DFT results

| Compound | Space group | System | Method | Result |
|---|---|---|---|---|
| Ca3Hf2Ta2O12 | Pn-3 | - | r2SCAN meta-GGA | ΔEf -3.46 eV per atom |
| TiNb2O7 | Cm | - | r2SCAN meta-GGA | magnetization M 0.00 μB per atom |
| Sc₄Se₄S | I4/m, #87 | wavelength: 633, thickness: 200 | PBEsol, for the best-conducting or the mean polarisation | energy ħω_pl of the lowest plasma resonance (highest-conductivity or mean polarisation) 1.32 eV |
| beta-LuAlB₄ | - | - | r2SCAN meta-GGA | crystal density 6.94 g cm⁻³; ΔE vs. competing phases -39 meV per atom; crystal binding energy relative to isolated atoms 5.96 eV per atom; electronic DOS g(EF) 0.10 per eV per atom |
| Ba₅Tl₂In₃Sn | P6̄m2, #187 | - | linear response in PBEsol | λ 0.47 |
| HgAl₂Te₄ | I4̄2m, #121 | - | r2SCAN+rVV10 | ΔEf -0.44 eV per atom |
| BiSbO₃ | R3m, #160 | - | HSE06 hybrid DFT | ΔEf -1.07 eV per atom |
| Ra2LaI2Br5 | P21/m | - | HSE06 hybrid DFT | computed lowest direct bandgap 4.29 eV |
| K₂(NH₃)H₂ | Cm, #8 | - | the Bethe-Salpeter equation (on r2SCAN's bands) | total oscillator strength of the lowest bright exciton 2.08 per nm³; singlet–triplet exchange splitting of the lowest exciton 665.8 meV; oscillator strength of the first bright exciton along its strongest polarization direction 6.2 per nm³; BSE binding energy of the lowest singlet exciton 1.422 eV; first bright exciton energy above S1 0.000 meV; energy difference ΔE between the first non-dark singlet state and the lowest singlet state 0.000 meV |
| BaAgCuGeSe₄ | I4̄, #82 | - | r2SCAN meta-GGA | effective mass of electrons 0.18 mₑ |
| Ni₂CrO₃ | Immm, #71 | - | r2SCAN+U | average volume per atom 9.6 Å³/atom |
| Rb2PdO2 | Immm | - | DFT (PBEsol) | crystal density 5.88 g cm⁻³ |
| Ba₃(BO₃)As | P6₃/mmc, #194 | - | r2SCAN with independent particles and HSE06's gap | independent-particle electronic dielectric constant 4.90; polarization anisotropy of the absorption onset 0.13 eV; maximum theoretical power conversion efficiency (PCE) of a solar absorber layer 500 nm thick 9.9 %; optical absorption coefficient α at 589 nm 0.00 per μm |
| NaSbTe₂ | R3̄m, #166 | - | HSE06 hybrid DFT | average volume per atom 31.5 Å³/atom |
| Na₃Cu₃O₂Te | R3̄m, #166 | - | HSE06 hybrid DFT | computed lowest direct bandgap 1.51 eV |
| K2Sn2BiAs | Pca21 | - | r2SCAN meta-GGA | ΔEf -0.42 eV per atom |